DFT results

1. amorphous phase of InGaZnO₄ (3 K/ps quench), Zn atom (bonded to 3 O and 1 H; to 4 O without the defect; 1.69 Å from the defect) at an O vacancy holding one H (charge +1; as H on metal; the missing O was bonded to 2 Ga and 2 Zn; nearest metals Zn at 1.6 Å, Zn at 2.2 Å, Ga at 2.3 Å, Ga at 2.6 Å and Ga at 3.5 Å): LAK on r2SCAN geometries (remark: such values missed their lab check; a learned potential made the glass) QCC C_Q for Zn-67 18.3 MHz